Compound; Space group; Case; Theory; Remark; Result
InN; #216; -3% biaxial strain in the (001) plane; DFT (LDA); -; "strain-induced change in total energy 13.09 meV per atom; avg. in-plane stress (+ = tension) -4.720 GPa"
Ni2Co3Si10; #12; -2% uniaxial strain along [100]; PET-OMat-S (machine-learned potential); -; "strain-induced change in total energy 2.868 meV per atom; uniaxial normal stress (compression negative) -3.589 GPa"
Ge2CO2; -; nanosheet, -3% biaxial strain in its plane; PBE+D3(BJ); -; "strain-induced change in total energy 21.45 meV per atom; average in-plane stress (tensile positive) -6.206 N/m"
Cd2Hg3Se2Te3; Imm2; +1.5% biaxial strain in the (001) plane; Stillinger-Weber (force field); -; "strain-induced change in total energy 2.590 meV per atom; avg. in-plane stress (+ = tension) 0.873 GPa"
ordered InSb0.25P0.75; #215; +4.5% biaxial strain in the (001) plane; DFT (r2SCAN); -; "strain-induced change in total energy 26.49 meV per atom; avg. in-plane stress (+ = tension) 3.216 GPa"
hcp Ti; -; +1.5% biaxial strain in the (0001) plane, other dimensions held; GFN1-xTB (tight binding); -; "strain-induced change in total energy 11.82 meV per atom; avg. in-plane stress (+ = tension) 5.029 GPa"
hercynite (Al2FeO4); -; +2% uniaxial strain along [110]; MACE-MPA-0 (machine-learned potential); -; "strain-induced change in total energy 2.362 meV per atom; uniaxial normal stress (compression negative) 3.795 GPa"
BiZnPbCl; #187; -2% biaxial strain in the (0001) plane; rev-vdW-DF2; doubtful; strain-induced change in total energy 8.140 meV per atom
ordered Zr0.5Ti0.5MoSi2; #25; -2% uniaxial strain along [001]; DFT-PBE; doubtful; strain-induced change in total energy 2.789 meV per atom
wurtzite GaP; #186; -0.75% biaxial strain in the (0001) plane; DFT-PBE; -; "strain-induced change in total energy 1.518 meV per atom; avg. in-plane stress (+ = tension) -1.447 GPa"
TiMg2GeO6; #146; +0.8% uniaxial strain along [0001]; rigid-ion Morse (force field); -; "strain-induced change in total energy 0.510 meV per atom; uniaxial normal stress (compression negative) 2.001 GPa"
ordered Ga0.5Al0.5P; #26; +2.4% uniaxial strain along [001], other dimensions held; SevenNet-l3i5 (machine-learned potential); -; "strain-induced change in total energy 6.063 meV per atom; uniaxial normal stress (compression negative) 3.832 GPa"